DFT results

At the r2SCAN+rVV10 level, tetragonal CdSnP2(100) on tetragonal ZnGeAs2(100), fit 2 shows a shortest interfacial contact distance of 2.34 angstrom.
According to r2SCAN+rVV10, P4/mmm PdHg(101) on P63/mmc AgAlO2(11-20) has a shortest interfacial contact distance of 2.62 angstrom and an interface dipole of 0.15 eV.
According to r2SCAN+rVV10, orthorhombic PtSi(011) on tetragonal GeO2(100) has a shortest interfacial contact distance of 1.66 angstrom and an interface dipole of -1.15 eV.
At the r2SCAN+rVV10 level, cubic ScSe(100) on cubic GeTe(100) shows a shortest interfacial contact distance of 2.81 angstrom and an interface dipole of -0.61 eV.
According to r2SCAN+rVV10, Fm-3m Co2MnGe(110) on Pnma YScO3(001) has a shortest interfacial contact distance of 1.91 angstrom and an interface dipole of 1.27 eV.
According to r2SCAN+rVV10, cubic HoRh(110) on cubic Y3Al5O12(110) has a shortest interfacial contact distance of 2.17 angstrom.
At the r2SCAN+rVV10 level, trigonal GeO2(10-11) on SiO2(100) [I-42d] shows a shortest interfacial contact distance of 1.63 angstrom.
At the r2SCAN+rVV10 level, orthorhombic RuB2(100) on hexagonal BN(0001) shows a shortest interfacial contact distance of 3.20 angstrom and an interface dipole of 0.87 eV.
According to r2SCAN+rVV10, monoclinic Ni3Sn4(001) on tetragonal PbClF(001) has a shortest interfacial contact distance of 2.30 angstrom and an interface dipole of -0.87 eV.
At the r2SCAN+rVV10 level, Im-3m Cr(100) on P-31m BaSb2O6(11-20) shows a shortest interfacial contact distance of 1.93 angstrom and an interface dipole of -0.78 eV.
At the r2SCAN+rVV10 level, orthorhombic ScGe(111) on TiO2(110) [P42/mnm] shows a shortest interfacial contact distance of 1.85 angstrom and an interface dipole of -0.88 eV.
At the r2SCAN+rVV10 level, cubic LaZn(110) on orthorhombic AlInN2(100) [wurtzite (11-20)] shows a shortest interfacial contact distance of 1.99 angstrom and an interface dipole of -0.90 eV.
According to r2SCAN+rVV10, tetragonal TaTe4(100) on monoclinic Ba3As14(001) has a shortest interfacial contact distance of 2.83 angstrom and an interface dipole of 0.16 eV.
At the r2SCAN+rVV10 level, Pm-3m FeCo(110) on Pnma Sb2Se3(100) shows a shortest interfacial contact distance of 2.36 angstrom and an interface dipole of 0.24 eV.
At the r2SCAN+rVV10 level, tetragonal Ta5Si3(101) on orthorhombic AlGaN2(100) [wurtzite (11-20)] shows a shortest interfacial contact distance of 2.09 angstrom and an interface dipole of -0.23 eV.
According to r2SCAN+rVV10, orthorhombic CuTe(001) on orthorhombic BaTiO3(100) has a shortest interfacial contact distance of 3.30 angstrom and an interface dipole of 1.53 eV.